tetragonal Cr8Fe3MgO16 (P-4m2) by r2SCAN+U => mean on site force constant (Mg) 195 N/m, mean on site force constant (Fe) 152 N/m, mean on site force constant (Cr) 375 N/m, mean on site force constant (O) 236 N/m
tetragonal Bi2ILuO4 (P4/mmm) by r2SCAN => mean on site force constant (Lu) 164 N/m, mean on site force constant (Bi) 212 N/m, mean on site force constant (O) 152 N/m, mean on site force constant (I) 45 N/m
cubic Laves phase Co2Nb by r2SCAN => mean on site force constant (Nb) 125 N/m, mean on site force constant (Co) 184 N/m
cubic C2ClCoNa3O6 (Fd-3) by r2SCAN+U => mean on site force constant (Na) 51 N/m, mean on site force constant (Co) 170 N/m, mean on site force constant (C) 884 N/m, mean on site force constant (O) 390 N/m, mean on site force constant (Cl) 40 N/m
Ag2Cu2TiS4 (I-42m) by r2SCAN => mean on site force constant (Ag) 43 N/m, mean on site force constant (Cu) 76 N/m, mean on site force constant (Ti) 291 N/m, mean on site force constant (S) 146 N/m
tetragonal Cl4MnRb2 (I4/mmm) by r2SCAN+U+rVV10 => mean on site force constant (Rb) 26 N/m, mean on site force constant (Mn) 92 N/m, mean on site force constant (Cl) 51 N/m
trigonal Ge3N4 (P31c) by r2SCAN => mean on site force constant (Ge) 477 N/m, mean on site force constant (N) 373 N/m
CrB2 (P63/mmc) by r2SCAN => mean on site force constant (Cr) 326 N/m, mean on site force constant (B) 309 N/m
triclinic C14H26CoO6 (P-1) by r2SCAN+rVV10 => mean on site force constant (Co) 206 N/m, mean on site force constant (H) 227 N/m, mean on site force constant (C) 803 N/m, mean on site force constant (O) 438 N/m
tetragonal Mn2PrSi2 (I4/mmm) by r2SCAN => mean on site force constant (Pr) 113 N/m, mean on site force constant (Mn) 118 N/m, mean on site force constant (Si) 139 N/m
orthorhombic GeO16Sn7 (Immm) by r2SCAN => mean on site force constant (Sn) 430 N/m, mean on site force constant (Ge) 331 N/m, mean on site force constant (O) 246 N/m
rhombohedral Ca3O6Pt (R-3) by r2SCAN => mean on site force constant (Ca) 129 N/m, mean on site force constant (Pt) 733 N/m, mean on site force constant (O) 169 N/m